Simulation summary

When a nitrogen monovacancy complexed with a silicon monovacancy in beta-Si3N4 (on N bonded to 3 Si at 1.74 Å on average, magnetization 1 μB per cell at charge 0 and 0 μB per cell at charge -1, not the lowest-energy form at charge 0) is calculated with r2SCAN (remark: from an extrapolated curve; such values missed their lab check), the reorganization energy in charge state 0, from the optimized geometry of charge state -1 is 0.61 eV and the Huang–Rhys S of the final charge state 0 after a vertical transition at the geometry of charge state -1 is 7.5.
When substitutional copper on the hafnium site in m-HfO2 (total magnetic moment 1 μB for q = 0 and 2 μB for q = -1, metastable configuration at q = -1) is calculated with DD-r²SCAN (remark: the same atoms are lower as another defect; such values missed their lab check), the reorganization energy in charge state 0, from the optimized geometry of charge state -1 is 1.13 eV, the Huang–Rhys S of the final charge state 0 after a vertical transition at the geometry of charge state -1 is 25, the effective vibrational energy ħΩ of the charge 0 state along the 0/-1 configuration coordinate is 40 meV, the reorganization energy in charge state -1, from the optimized geometry of charge state 0 is 1.22 eV, the Huang–Rhys S of the final charge state -1 after a vertical transition at the geometry of charge state 0 is 28 and the effective vibrational energy ħΩ of the charge -1 state along the 0/-1 configuration coordinate is 38 meV.